formula  symmetry  theory  result
TiO2-II  Pbcn, orthorhombic  DFT-r2SCAN  rms displacement at 298 K (Ti, a) 0.068 Å; rms displacement at 298 K (Ti, b) 0.067 Å; rms displacement at 298 K (Ti, c) 0.066 Å; rms displacement at 298 K (O, a) 0.071 Å; rms displacement at 298 K (O, b) 0.073 Å; rms displacement at 298 K (O, c) 0.069 Å
tetragonal strontium copper oxide (SrCu2O2)  I4_1/amd, tetragonal  DFT-r2SCAN  rms displacement at 298 K (Sr, c) 0.082 Å; rms displacement at 298 K (Sr, perpendicular to c) 0.103 Å; rms displacement at 298 K (Cu, c) 0.129 Å; rms displacement at 298 K (Cu, perpendicular to c) 0.110 Å; rms displacement at 298 K (O, c) 0.091 Å; rms displacement at 298 K (O, perpendicular to c) 0.123 Å
witherite (BaCO3)  -  DFT-r2SCAN  rms displacement at 298 K (O, a) 0.142 Å; rms displacement at 298 K (O, b) 0.104 Å; rms displacement at 298 K (O, c) 0.110 Å
rhombohedral lanthanum cobalt gallium oxide (La2CoGaO6)  R-3, rhombohedral  r2SCAN+U  rms displacement at 298 K (O, c) 0.092 Å; rms displacement at 298 K (O, perpendicular to c) 0.083 Å
monoclinic calcium iron tantalum oxide (Ca2FeTaO6)  P2_1/c, monoclinic  r2SCAN+U  rms displacement at 298 K (Ca, a) 0.081 Å; rms displacement at 298 K (Ca, b) 0.080 Å; rms displacement at 298 K (Ca, c) 0.084 Å; rms displacement at 298 K (Fe, a) 0.064 Å; rms displacement at 298 K (Fe, b) 0.063 Å; rms displacement at 298 K (Fe, c) 0.062 Å
tetragonal Tl5Hg2I4Br5  I4/mcm, tetragonal  r2SCAN+rVV10  rms displacement at 298 K (Br, c) 0.161 Å; rms displacement at 298 K (Br, perpendicular to c) 0.165 Å
trigonal Nd2O2(CN2)  P-3m1, trigonal  DFT-r2SCAN  rms displacement at 298 K (N, c) 0.082 Å; rms displacement at 298 K (N, perpendicular to c) 0.115 Å
hexagonal gadolinium cadmium aluminum sulfide (Gd3CdAlS7)  P6_3, hexagonal  DFT-r2SCAN  rms displacement at 298 K (S, c) 0.091 Å; rms displacement at 298 K (S, perpendicular to c) 0.093 Å
monoclinic RbLu(SO4)2  P2/c, monoclinic  DFT-r2SCAN  rms displacement at 298 K (S, a) 0.083 Å; rms displacement at 298 K (S, b) 0.079 Å; rms displacement at 298 K (S, c) 0.093 Å; rms displacement at 298 K (O, a) 0.110 Å; rms displacement at 298 K (O, b) 0.110 Å; rms displacement at 298 K (O, c) 0.119 Å
monoclinic potassium lithium iron oxide (K2Li3FeO4)  P2_1/c, monoclinic  r2SCAN+U  rms displacement at 298 K (Fe, a) 0.074 Å; rms displacement at 298 K (Fe, b) 0.080 Å; rms displacement at 298 K (Fe, c) 0.075 Å; rms displacement at 298 K (O, a) 0.096 Å; rms displacement at 298 K (O, b) 0.098 Å; rms displacement at 298 K (O, c) 0.095 Å
Na2Mg2RuH8  Pbam  DFT-r2SCAN  rms displacement at 298 K (Ru, a) 0.086 Å; rms displacement at 298 K (Ru, b) 0.082 Å; rms displacement at 298 K (Ru, c) 0.067 Å; rms displacement at 298 K (H, a) 0.176 Å; rms displacement at 298 K (H, b) 0.176 Å; rms displacement at 298 K (H, c) 0.175 Å